bare Al(111) slab, C atom (in C2H6In; bonded to 3 H and In; one of 2 alike) of reacted InMe3 (split into C2H6In (on Al) and CH3 (on Al)), coverage 0.91 per nm² by RPBE ΔSCF on r2SCAN+rVV10 geometries (remark: not checked against measurements; other products may be lower) → core-level C 1s binding-energy shift (relative to C bonded to 3 H and In in gaseous InMe3, after adding the adsorbate-free surface's work function) -1.96 eV
bare Ru(0001) slab, C atom (bonded to 2 H and 2 C) of intact adsorbed EtCOOH, coverage 0.99 per nm² by PBEsol ΔSCF on r2SCAN+rVV10 geometries (remark: not checked against measurements; the hole is probably overscreened in this small cell; a charge-transfer final state, so the main line may lie higher) → core-level C 1s binding-energy shift (relative to C bonded to 2 H and 2 C in gaseous EtCOOH, after adding the adsorbate-free surface's work function) -0.51 eV
Si(111) surface with each outermost Si atom capped by one H atom, C atom (in C2H5O2; bonded to H, 2 O and C) of reacted acetic acid (turned into C2H5O2 (with H from the slab, on Si)), coverage 0.87 per nm² by PBEsol ΔSCF on r2SCAN+rVV10 geometries (remark: not checked against measurements; other products may be lower) → core-level C 1s binding-energy shift (relative to C bonded to 2 O and C in gaseous AcOH) -2.59 eV
pristine RuAl(110), C atom (bonded to F, and to 2 Ru of the surface) of intact adsorbed CF, coverage 1.00 per nm² by RPBE ΔSCF on r2SCAN+rVV10 geometries (remark: not checked against measurements; at best metastable, as a reacted form is lower) → core-level C 1s binding-energy shift (relative to C bonded to 4 H in gaseous CH4, after adding the adsorbate-free surface's work function) -0.78 eV
hydroxylated (1̄11) surface of monoclinic HfO₂ with 2.3 terminal and 2.3 bridging OH groups per nm², C atom (bonded to 4 C) of intact adsorbed tBuCOOH, coverage 0.76 per nm² by r2SCAN ΔSCF on r2SCAN+rVV10 geometries (remark: not checked against measurements; at best metastable, as a reacted form is lower) → core-level C 1s binding-energy shift (relative to C bonded to 4 C in gaseous tBuCOOH) -0.58 eV, initial-state part of the C 1s shift (relative to C bonded to 4 C in gaseous tBuCOOH) 0.41 eV, final-state (screening) part of the C 1s shift (relative to C bonded to 4 C in gaseous tBuCOOH) -0.99 eV
bare Mo(110), C atom (bonded to H and 2 C, and to Mo of the surface; C-C 1.44 to 1.46 Å, C-surface Mo 2.20 Å; one of 3 alike) of intact adsorbed PhSH, coverage 0.89 per nm² by RPBE ΔSCF on r2SCAN+rVV10 geometries (remark: not checked against measurements; at best metastable, as a reacted form is lower) → core-level C 1s binding-energy shift (relative to C bonded to H and 2 C in gaseous PhSH, 1.39 and 1.39 Å from its heavy neighbours, after adding the adsorbate-free surface's work function) -1.73 eV
α-cristobalite SiO2(101) with 4.9 single silanols per nm², C atom (in C13H17HfO; bonded to 3 C and Hf; one of 2 alike) of the adsorbed product of the step O-H* + Hf(MeCp)2Me(OMe) → O-Hf(MeCp)2(OMe)* + CH4, coverage 0.61 per nm² by PBEsol ΔSCF on r2SCAN+rVV10 geometries (remark: not checked against measurements; the product may have lower forms) → core-level C 1s binding-energy shift (relative to C bonded to 3 C and Hf in gaseous Hf(MeCp)2Me(OMe)) 0.25 eV
bare Ir(111) slab, C atom (in C2H5; bonded to 3 H and C; one of 2 alike) of the adsorbed product of the step ZnEt* → Zn* + Et* (earlier: ZnEt2 dissociates at its bond to Et), coverage 0.98 per nm² by PBEsol ΔSCF on r2SCAN+rVV10 geometries (remark: not checked against measurements; the product may have lower forms) → core-level C 1s binding-energy shift (relative to C bonded to 3 H and C in gaseous ZnEt2, after adding the adsorbate-free surface's work function) -1.13 eV
pristine MgO(100), C atom (bonded to 3 H and N; one of 4 alike) of intact adsorbed Zr(NEtMe)4, coverage 0.71 per nm² by PBEsol ΔSCF on r2SCAN+rVV10 geometries (remark: not checked against measurements) → core-level C 1s binding-energy shift (relative to C bonded to 3 H and N in gaseous Zr(NEtMe)4) -0.83 eV
clean CoSi₂(111) surface with Si–Co–Si trilayer termination, C atom (bonded to H and 2 C, and to Si of the surface; one of 2 alike) of intact adsorbed CpH, coverage 0.91 per nm² by RPBE ΔSCF on r2SCAN+rVV10 geometries (remark: not checked against measurements) → core-level C 1s binding-energy shift (relative to C bonded to H and 2 C in gaseous CpH, 1.35 and 1.49 Å from its heavy neighbours, after adding the adsorbate-free surface's work function) -1.09 eV
bare Rh(111), C atom (bonded to 3 F and C) of intact adsorbed CF3COOH, coverage 1.01 per nm² by r2SCAN ΔSCF on r2SCAN+rVV10 geometries (remark: not checked against measurements) → core-level C 1s binding-energy shift (relative to C bonded to 3 F and C in gaseous CF3COOH, after adding the adsorbate-free surface's work function) -2.96 eV, initial-state part of the C 1s shift (relative to C bonded to 3 F and C in gaseous CF3COOH, after adding the adsorbate-free surface's work function) -0.43 eV, final-state (screening) part of the C 1s shift (relative to C bonded to 3 F and C in gaseous CF3COOH, after adding the adsorbate-free surface's work function) -2.53 eV
hydroxylated α-Al2O3(0001), with 15.3 bridging OH per nm², C atom (bonded to H, O and 2 C; one of 4 alike) of intact adsorbed Hf(OiPr)4, coverage 0.73 per nm² by PBEsol ΔSCF on r2SCAN+rVV10 geometries (remark: not checked against measurements) → core-level C 1s binding-energy shift (relative to C bonded to H, O and 2 C in gaseous Hf(OiPr)4) -0.95 eV
amorphous Si3N4 with 4.3 NH2 and 4.3 NH per nm², C atom (in C4H8O; bonded to 3 H and C) of reacted butanal (inserted into a surface Si-N bond), coverage 0.86 per nm² by r2SCAN ΔSCF on r2SCAN+rVV10 geometries (remark: not checked against measurements; one small patch, and a learned potential made the glass; the surface is metastable, as it has a lower form; other products may be lower) → core-level C 1s binding-energy shift (relative to C bonded to 3 H and C in gaseous butanal) -1.23 eV, initial-state part of the C 1s shift (relative to C bonded to 3 H and C in gaseous butanal) -0.45 eV, final-state (screening) part of the C 1s shift (relative to C bonded to 3 H and C in gaseous butanal) -0.78 eV
clean amorphous InGaZnO₄ surface, C atom (bonded to 3 H and C; C-C 1.52 Å) of intact adsorbed AlMe2(OiPr), coverage 0.86 per nm² by HSE06 ΔSCF on r2SCAN+rVV10 geometries (remark: not checked against measurements; one small patch, and a learned potential made the glass) → core-level C 1s binding-energy shift (relative to C bonded to 3 H and C in gaseous AlMe2(OiPr)) -0.24 eV
bare W(110) slab, C atom (bonded to 2 H and C, and to 3 W of the surface) of intact adsorbed (2,4-dimethylpentadienyl)(ethylcyclopentadienyl)ruthenium, coverage 0.88 per nm² by PBEsol ΔSCF on r2SCAN+rVV10 geometries (remark: not checked against measurements; partly dissociated, with a bond stretched by over 18%) → core-level C 1s binding-energy shift (relative to C bonded to 2 H, C and Ru in gaseous Ru(EtCp)(dmpd), after adding the adsorbate-free surface's work function) 0.61 eV
pristine p(2×2)-reconstructed Ge(100) with buckled dimers, C atom (in CH3AlCl; bonded to 3 H and Al) of reacted AlMe2Cl (split into CH3AlCl (on Ge) and CH3 (on Ge)), coverage 0.78 per nm² by r2SCAN ΔSCF on r2SCAN+rVV10 geometries (remark: not checked against measurements; other products may be lower) → core-level C 1s binding-energy shift (relative to C bonded to 3 H and Al in gaseous AlMe2Cl) -2.15 eV, initial-state part of the C 1s shift (relative to C bonded to 3 H and Al in gaseous AlMe2Cl) -0.17 eV, final-state (screening) part of the C 1s shift (relative to C bonded to 3 H and Al in gaseous AlMe2Cl) -1.98 eV